Calculated properties

- CoPt<sub>6</sub>Cu<sub>5</sub> (No. 71): PET-OMat-S (machine-learned potential) modulus of rigidity (Hill average) 63.80 GPa, E<sub>VRH</sub> 171.8 GPa, Poisson's ratio from the Hill-averaged bulk and shear moduli 0.346, longitudinal wave speed c<sub>L</sub> in a polycrystal 4.175 km s⁻¹, transverse sound velocity v<sub>t</sub> of the polycrystalline aggregate 2.026 km s⁻¹, θ<sub>D</sub>^el 282.8 K
- MoPt<sub>3</sub> (No. 59): MS-B86bl density of electronic states g(E) within roughly 0.2 eV on either side of the Fermi level 0.674 states/eV per atom
- In5N2P2Sb (R3m), at 2 GPa: r2SCAN meta-GGA atomic volume 22 Å³/atom
- CmS2 (Fm-3m): GGA-PBEsol bulk modulus B 77 GPa